[r2SCAN+rVV10] SrLaAuTe3 (No. 62): hole eff. mass (b direction) = 0.26 m_e, hole effective mass along a = 1.1 m_e, c-axis hole effective mass = 1.7 m_e
[r2SCAN] scheelite-type LiYMo2O8 (No. 82): hole effective mass in the ab plane = 2.3 m_e, c-axis hole effective mass = 12 m_e
[r2SCAN+rVV10] LaSb3Te6 (P21/m): mh at 5° to [001] = 0.39 m_e, hole eff. mass (b direction) = 0.86 m_e, hole effective mass at 5 degrees from the direction perpendicular to the bc plane = 2.8 m_e
[r2SCAN+U+rVV10] C4H20Cl4CoN2O4 (No. 2): hole effective mass along a = 1.9 m_e
[r2SCAN+rVV10] Ag(C6H6N4)(PF6) (No. 2): hole effective mass at 5 degrees from the crystallographic a direction = 1.2 m_e, effective mass of holes at 17° to the b-axis = 2.2 m_e
[r2SCAN+rVV10] C14H15N3O (P21): mh at 8° to the (001) plane normal = 1.9 m_e, hole effective mass at 8 degrees from the crystallographic a direction = 17 m_e
[r2SCAN+rVV10] UH2I2Cl2 (C2/m): hole eff. mass (b direction) = 1.3 m_e, hole effective mass along a = 17 m_e
[r2SCAN] BaSrPtO3 (No. 12): hole eff. mass (b direction) = 0.85 m_e, c-axis hole effective mass = 3.5 m_e, mh* (⊥ bc plane) = 32 m_e
[r2SCAN] trigonal Na4Ti5O12: hole effective mass in the ab plane = 2.5 m_e, c-axis hole effective mass = 7.4 m_e
[r2SCAN+rVV10] C2H2F5N3S (No. 14): hole eff. mass (b direction) = 6.7 m_e, hole effective mass at 10 degrees from the direction perpendicular to the bc plane = 23 m_e, mh at 10° to [001] = 49 m_e
[r2SCAN] SrFeIO6 (No. 149): hole effective mass in the ab plane = 11 m_e
[r2SCAN] Li2SnF6 (No. 136): hole effective mass in the ab plane = 3.5 m_e, c-axis hole effective mass = 4.4 m_e
[r2SCAN] GdIn3S6 (No. 11): mh at 7° to [001] = 1.0 m_e, hole eff. mass (b direction) = 1.0 m_e, hole effective mass at 7 degrees from the direction perpendicular to the bc plane = 7.2 m_e
[r2SCAN] BaCaAg2P2 (No. 164): hole effective mass in the ab plane = 0.14 m_e, c-axis hole effective mass = 0.85 m_e
[r2SCAN+rVV10] Rb6Au2H3Br (No. 12): mh at 10° to [001] = 1.9 m_e, hole eff. mass (b direction) = 3.3 m_e, hole effective mass at 10 degrees from the direction perpendicular to the bc plane = 5.3 m_e
[r2SCAN+rVV10] C18H20MnN4O6S2 (P-1): hole effective mass mh* at 4° to the [111] axis = 5.7 m_e, hole effective mass at 7 degrees from the crystallographic a direction = 44 m_e
[r2SCAN+U+rVV10] Rb3Mo2Cl9 (P63/mmc): hole effective mass in the ab plane = 3.1 m_e
[r2SCAN+rVV10] K3TaTe3S (No. 160): hole effective mass in the ab plane = 0.54 m_e, c-axis hole effective mass = 1.7 m_e
[r2SCAN+rVV10] V2O5 (No. 63): c-axis hole effective mass = 3.1 m_e, hole effective mass along a = 4.7 m_e, hole eff. mass (b direction) = 28 m_e
[r2SCAN+rVV10] RbPbScBr6 (No. 163): hole effective mass in the ab plane = 7.9 m_e, c-axis hole effective mass = 12 m_e
[r2SCAN+U] DyFe3(BO3)4 (No. 152): hole effective mass in the ab plane = 4.1 m_e, c-axis hole effective mass = 5.8 m_e
[r2SCAN+U] Ce2BrCl5 (No. 6): hole eff. mass (b direction) = 13 m_e
[r2SCAN] Cu2(PO4)F (No. 15): mh at 21° to the (001) plane normal = 8.8 m_e, hole eff. mass (b direction) = 32 m_e, hole effective mass mh* at 6° to the [10−1] axis = 41 m_e
[r2SCAN] CsAg(NO3)2 (C2/m): c-axis hole effective mass = 2.6 m_e, hole eff. mass (b direction) = 22 m_e